Simulation summary

optB88-vdW//rev-vdW-DF2 run on the reaction Ru(C2H5)Cp(CO)2* + O* → Ru(C2H4)Cp(CO)2* + OH* on Ru(0001) precovered with 5.0 O per nm², 1.59 nm² cell (remark: the same calculation in rev-vdW-DF2 missed its lab check on clean surfaces' barriers; the clean surface's cell may differ in width) finished: transition-state energy relative to that on the clean surface, both referenced to the gas phase = 1.12 eV
RPBE//rev-vdW-DF2 run on the reaction H2* → 2 H* on Mo(110) precovered with 12.5 CO per nm², 1.12 nm² cell (remark: it binds differently on the clean surface) finished: transition-state energy relative to that on the clean surface, both referenced to the gas phase = 1.34 eV
r²SCAN+rVV10//rev-vdW-DF2 run on reaction Rh(acac)(CO)2* → Rh(CH3C(O)CHC(CH2)O)(CO)2* + H* on Rh(111) precovered with 10.2 Si per nm², 1.57 nm² cell, acac: acetylacetonate (remark: the same calculation in rev-vdW-DF2 missed its lab check on clean surfaces' barriers; the slab's lower magnetic state isn't used; it binds differently on the clean surface) finished: transition-state energy relative to that on the clean surface, both referenced to the gas phase = 0.97 eV